Compound  Space group  System  Theory  Remark  ΔE$_{sub}$ [eV]
CaNiGa6  P4/mmm  In substituting for Ga (9-fold site), 1 in 24  PET-MAD-S 1.6 (machine-learned potential)  -  0.40
Al4N2PAs  P3m1  Se substituting for As, 1 in 4  DFT-PBEsol  -  -0.30
CdO  I4/mcm  substitutional nitrogen on the oxygen site, 1 out of 16  DFT-PBEsol  -  4.34
Al$_5$Mo  R-3c  substitutional arsenic on the aluminum site (next to 9 Al and 3 Mo), 1 out of 40  PET-OMat-S (machine-learned potential)  -  0.93
V$_5$P$_3$  P6$_3$/mcm  substitutional carbon on the phosphorus site, 1 out of 12  DFT-PBEsol  -  2.23
Na2MnSnO4  P2/m  Fe substituting for Mn, 1 in 4  DFT-HSE06  doubtful: it includes the strain energy of another functional's geometry  0.62
gamma-Nb$_4$N$_3$  -  substitutional chromium on the niobium site (5-fold site), 1 out of 20  PET-OMat-S (machine-learned potential)  -  1.14
Ga$_4$Pt$_3$IrLa$_2$  C222  substitutional zinc on the gallium site (site 2 of 3), 1 out of 12  DFT-PBEsol  -  0.53
β-Ti3Au  Pm-3n  Ta substituting for Au, 1 in 8  SCAN+rVV10  doubtful: it includes the strain energy of another functional's geometry  3.02
Sb6S2Te7  C2/m  I substituting for Te (site 2 of 4), 1 in 21  AM05  doubtful: it includes the strain energy of another functional's geometry  0.26
NiPt$_2$Hf  P4/mmm  substitutional tantalum on the hafnium site, 1 out of 8  DFT-PBEsol  -  1.85
L12 Pd$_3$Ti  Pm-3m  substitutional niobium on the titanium site, 1 out of 8  MACE-MPA-0 (machine-learned potential)  -  1.27
AlCu$_5$AgPt  R3m  substitutional magnesium on the silver site, 1 out of 4  DFT-PBEsol  -  -1.06
CsRbAg2HfSe4  P2  Bi substituting for Hf, 1 in 4  DFT-HSE06  doubtful: it includes the strain energy of another functional's geometry  5.20
Co$_3$Si  P6$_3$/mmc  substitutional gallium on the silicon site, 1 out of 6  DFT-PBEsol  doubtful: the cells may be in different spin or electronic states, so their differences needn't come from the stated change  1.51
Al$_2$Ga$_5$InN$_8$  P-4m2  substitutional carbon on the nitrogen site (next to 1 Al and 3 Ga), 1 out of 16  r2SCAN+D4  -  4.03
Sn$_3$ZrS$_5$Se$_3$  P3m1  substitutional tellurium on the sulfur site (site 3 of 5), 1 out of 15  r2SCAN+D3(BJ)  -  1.29
Mg$_2$SiO$_4$  Cmc2$_1$  substitutional germanium on the magnesium site (6-fold site), 1 out of 20  DFT-HSE06  -  5.85
Ba$_2$Se$_3$  Cmc2$_1$  substitutional cesium on the barium site, 1 out of 12  DFT-PBEsol  doubtful  2.41
tetragonal ordered In₀.₅Ga₀.₂₅Al₀.₂₅Te  #121  Pb dopant on an In site, 1 in 8  N12  doubtful: it includes the strain energy of another functional's geometry  0.18
CaZr3N4  P63/mmc  Hf substituting for Zr (site 2 of 2), 1 in 18  OFR2  doubtful: it includes the strain energy of another functional's geometry  -0.20
Pb2SeTe  Pmm2  P substituting for Se, 1 in 8  DFT-PBEsol  -  1.89
B2 AlCo  -  substitutional ruthenium on the cobalt site, 1 out of 16  DFT (LDA)  doubtful: it includes the strain energy of another functional's geometry  0.01
orthorhombic Zn₃SSeTe  Imm2  point defect I_Se, 1 in 5  MACE-MPA-0 (machine-learned potential)  -  0.73
AlPd$_2$  Pnma  substitutional gallium on the palladium site (site 2 of 2), 1 out of 16  DFT-r2SCAN  -  0.45
MoO2Cl2  -  H substituting for O (site 2 of 2) in a sheet, 1 in 8  r2SCAN+rVV10  doubtful: it includes the strain energy of another functional's geometry  3.46
Cs2ScCl5  P4/mmm  S substituting for Cl (6-fold site), 1 in 20  PET-OMat-S (machine-learned potential)  -  2.71
Pd$_5$Co  R32  substitutional iron on the cobalt site, 1 out of 4  DFT-PBEsol  -  -0.60
Rb2Sb2SSe3  P1  Cs substituting for Rb (next to 1 S and 5 Se), 1 in 8  LAK  doubtful: it includes the strain energy of another functional's geometry  0.05
V5Al3  C2/m  W substituting for V (next to 4 Al and 8 V), 1 in 20  BEEF-vdW  doubtful: it includes the strain energy of another functional's geometry  0.34
Nb2Mo2S3Se5  Cm  As substituting for Se (site 1 of 5), 1 in 15  PET-MAD-S 1.6 (machine-learned potential)  doubtful: it includes the strain energy of another functional's geometry  1.12
Sr$_4$OCl$_6$  P6$_3$mc  substitutional barium on the strontium site (10-fold site), 1 out of 16  DFT-PBEsol  -  -0.07